Simulation summary

DFT (r2SCAN) gives a C dopant on an As site neighboring a Te dopant on an As site in cubic aluminum arsenide (Cs-symmetric defect, net charge 0) (remark: further local modes may be missing) a mean distance from C to 4 Al neighbours (for the defect's C, 64-site cell, one k-point) of 2.022 Å and a net spin moment of 0 μB.